The reaction [C11H19O2]* + Ru(tmm)(CO)3 → [C11H19O2]Ru(tmm)(CO)2* + CO (Ru(tmm)(CO)3 = tricarbonyl(trimethylenemethane)ruthenium) at a full inhibitor layer of 2,2,6,6-tetramethyl-3,5-heptanedione (enol) (bound by Hthd → C11H19O2* + ½ H2; 1.9 per nm²) on bare ruthenium(0001) (1.57 nm² supercell, gas pressure 10 Pa) was studied in transition-state theory on r2SCAN+rVV10 (remark: not checked against measurements; an unconfirmed saddle; with estimated vibrations), where its log10(A / s⁻¹) for the reaction from the adsorbed state at 250 °C equals 12.5 and its log10[k(250 °C)/s⁻¹] for the adsorbed precursor state reacting equals -8.4. The reaction 1/2 Br2(g) → Br(surface) on bare Al(110) following bromine adsorption, 8.9 × 10¹⁴ cm⁻² Br added (0.90 nm² slab cell) was studied in RPBE//r2SCAN+rVV10 (remark: r2SCAN+rVV10 missed its lab check; a rebuilt layer, which a real surface needn't reach), where its mean energy change of the reaction on going from zero to this coverage equals -1.59 eV and its coverage-averaged reaction energy, 6.7 nm⁻² → this coverage equals -1.48 eV. the aqueous cleavage of the Si-N bond of Si(NH2)3-N(SiH3)2 (a cluster model of silicon nitride) by water (helped by NH3) (3 further explicit waters, etchant at 1 mol/L, associative path) was studied in r2SCAN-D4/SMD//B3LYP-D4 (remark: this method missed its lab check; in ωB97M-V/SMD it lies below a neighboring minimum, so is no barrier from that side), where its ΔG‡ of TS3 (step with 2 H transfers) with respect to the separated reactants at 25 °C equals 19.9 kJ/mol. Cd on Hf's site in monoclinic HfO2 (space group P21/c) was studied in DD-RSH-CAM, where its (−2/0) CTL above the VBM equals 1.93 eV and its (−2/0) CTL below the CBM equals 4.85 eV. Within rev-vdW-DF2 on r2SCAN+rVV10 geometries, the reaction Na-O + H2O → Na-OH + H-O of one molecule with one Na-O bond in amorphous-phase Na2Si2O5 (lowest-lying among such bonds considered) (remark: the same calculation in r2SCAN+rVV10 missed its lab check on reaction energies; a learned potential made the glass; the search is unsure in glasses with a metal; the product is barely a minimum) is found to have a product-state energy with the free molecule plus empty glass as the zero of energy (negative = more stable) of -0.89 eV. gaseous AlC6Cl2H11O in the saturated vapor over solid Al2(C6H11O)2Cl4 (C6H11O has SMILES [O-]C1CCCCC1) (molecular solid crystallizing in P-1, primitive cell containing 1 formula unit) was studied in r2SCAN-D4//rev-vdW-DF2 (remark: the same calculation in rev-vdW-DF2 missed its lab check on differences between like compounds; melting and decomposition are ignored; this method overstates metal-organics' vapor pressures, on average over tenfold), where its mole fraction in the saturated vapor at a total pressure of 1 Torr equals 2e-14. Within DFT-HSE06, a N-on-O substitution in ZnGaInO4 (space group P2/m) (cation-ordered model, O sublattice site surrounded by 2 Ga + 2 Zn at 1.99 Å on average, spin moment 1 μB at charge +2 and 2 μB at charge +1, higher-energy local minimum at charge +1) (remark: one charge is never the lowest (negative U); one charge would lose its carrier to a band) is found to have a mass-weighted atomic displacement between the relaxed +2 and +1 charge states of 3.65 amu^½ Å and a largest atomic displacement between the +2 and +1 charge states of 0.19 angstrom. Within RPBE//rev-vdW-DF2, decomposition of adsorbed CH2CCHCCH2 to adsorbed CH2CCH and adsorbed CH2C on Al/Sc-terminated Al3Sc(111) (remark: not checked against measurements) is found to have a reaction energy E_rxn, non-interacting separate adsorbates of 0.19 eV. Within transition-state theory on rev-vdW-DF2//r2SCAN+rVV10, the reaction Mo(CO)6 → Mo(CO)5* + CO* at a full inhibitor layer of trimethylamine (bound by NMe3 → C3H8N* + ½ H2; 3.3 per nm²), less one molecule per cell, on bare molybdenum(110) (1.54 nm² supercell, gas pressure 10 Pa) (remark: not checked against measurements; from a constrained structure, not a true saddle; the inhibitors move aside, over an unknown barrier; with estimated vibrations) is found to have a log10(k_rev/s⁻¹) at 250 °C of 9.0 and a log10 of the probability of reaction per gas-surface collision at 250 °C of 0.0. the gas-phase ion-pair formation e⁻ + HMe-amd → Me-amd⁺ (rearranged) + H⁻ + e⁻ (parent molecule: N,N'-dimethylacetamidine) was studied in CCSD(T)//ωB97X-D3(BJ) (remark: not checked against measurements), where its 0 K thermochemical limit for the reaction equals 11.55 eV. Within RPBE at r2SCAN's lattice, a Ge-on-Si substitution complexed with a N-on-O substitution in alpha-quartz SiO2 (space group P3221) (charge 0, C1 symmetry, local vibrational mode: the only one, an asymmetric Si-N-Ge stretch, in a phonon gap) (remark: its lab check passed, but had no case like this) is found to have a harmonic vibrational wavenumber of 939 cm-1. Within r2SCAN+rVV10 with HSE06 band edges, a W interstitial defect in As2Se3 (space group C2/m) (remark: a lower state may be missing; spin-orbit coupling matters here, and is left out; less sure for a partly filled d or f shell; a charge may not be stable; an unsure finite-size correction; this method missed its lab check) is found to have a (+4/+5) CTL above the VBM of 0.03 eV and a (+4/+5) CTL below the CBM of 1.03 eV. Within RPBE//r2SCAN+rVV10, the etch step (*Si)SiF3 + *Ge-F → *Si + *Ge + SiF4(g) (SiF4 leaving, with a neighbour's F; once the site has reacted with 2 F2) on Si0.5Ge0.5(100)(2×1) with one F per dimer atom (site with one Si initially bonded to three F (1.56, 1.59, 1.60 Å) and one Si (2.34 Å), cell area 1.22 nm²) (remark: r2SCAN+rVV10 missed its lab check on barriers; one random arrangement of the alloy) is found to have an E_a of 0.57 eV and a reverse activation barrier relative to an intermediate of 1.51 eV. Within DD-PBE0 on HSE06 geometries, a substitutional Pd dopant complexed with a H interstitial defect in diamond cubic Si (charge 0, spin 1/2, about C1 symmetry, nucleus: Si with 4 Si at 2.35 to 2.36 Å, 3.83 Å from the atom with the most spin) (remark: the isotropic part lacks core polarization) is found to have a ²⁹Si isotropic hyperfine coupling constant of -18.2 MHz and an axial spin-dipolar term b of the ²⁹Si A-tensor (A∥ = a_iso + 2b) of -3.83 MHz. Randomly distributed Ti vacancies in TiSi2 (space group Fddd) (concentration 9% on the titanium sublattice, 2.9 per 100 sites overall) was studied in DFT-PBEsol, where its ρ equals 4.04 g/cc and its ΔV/V_0 vs. the defect-free crystal with equal site count (uncertainty ≥ 0.5 percentage points) equals -0.7 %. Within DFT-r2SCAN, an O atom (bonded to 2 Ga and 1 Zn; 3.46 Å from the defect) at interstitial H (charge +1; as a hydroxyl; nearest metals Zn at 2.3 Å, In at 2.5 Å, Zn at 2.6 Å, In at 2.6 Å and In at 2.8 Å) in amorphous 2:2:1 indium-gallium-zinc oxide (remark: not checked against measurements; a learned potential made the glass; without the cell's charged background, about 0.2 eV higher per unit of positive charge; with the core hole its sign may differ) is found to have an O 1s BE shift (initial state only) vs. mean O BE of the defect-free film of -0.02 eV and an initial-state contribution to the O 1s binding energy shift, referenced to the same atom with no defect present of 0.01 eV.